First-principles data

With r2SCAN+rVV10, we obtain for C7H13N3O3 in P2_1, monoclinic a Bader volume averaged over C sites of 7.2 Å^3, a Bader volume averaged over H sites of 5.3 Å^3, a Bader volume averaged over O sites of 17.1 Å^3 and a Bader volume averaged over N sites of 14.8 Å^3.
With r2SCAN+rVV10 shifted to the HSE06 gap, we obtain for Rb3P2Cl9 in P-3m1 a no(589 nm) of 2.29 and a c-axis refractive index at 589 nm of 2.27.